{"compound": "K2RbOBr", "space_group": "P4/mmm, no. 123", "method": "DFT (r2SCAN)", "volume [Å³/atom]": 29.8}
{"compound": "Mn3Te4", "space_group": "R-3m, no. 166", "method": "r2SCAN+rVV10", "volume [Å³/atom]": 25.8}
{"compound": "V3C2N", "space_group": "C2/m", "method": "hybrid DFT (HSE06)", "volume [Å³/atom]": 8.6}
{"compound": "Ag3TaS3Se", "space_group": "R3m, no. 160", "method": "r2SCANh+SOC", "volume [Å³/atom]": 28.8}
{"compound": "ZnAl2HfN4", "space_group": "I-42m, no. 121", "method": "r2SCAN+SOC", "volume [Å³/atom]": 11.8}
{"compound": "Mg8Cu2AlZn", "space_group": "P422, no. 89", "method": "hybrid DFT (HSE06)", "volume [Å³/atom]": 19.4}
{"compound": "K2InBiI4Br2", "space_group": "P1, no. 1", "method": "DFT (LDA)", "volume [Å³/atom]": 40.4}
{"compound": "Sc2InF7", "space_group": "Cmmm", "method": "r2SCAN+SOC", "volume [Å³/atom]": 14.3}